GGA-PBE gives orthorhombic TaVWC3 (Imm2, no. 44) a volume of 10.3 Å³ per atom.

HSE gives a sheet of WMo2S6 (+3.6% biaxial strain in its plane) an ionization energy of 6.10 eV.

PET-OMat-S+D3(BJ) (machine-learned potential) gives BaLaBiCl8 (C2) (+2% uniaxial strain along [010], other dimensions held) an energy relative to the unstrained cell of 2.502 meV/atom and a uniaxial stress, positive in tension of 1.497 GPa.

PBE+D3(BJ) gives hexagonal WReS2Se2 (P-6m2, no. 187) a lattice constant a of 3.269 Å, a lattice constant c of 12.18 Å, a density of 8.721 g/cm³ and a mean distance to the nearest neighbour of 2.462 Å.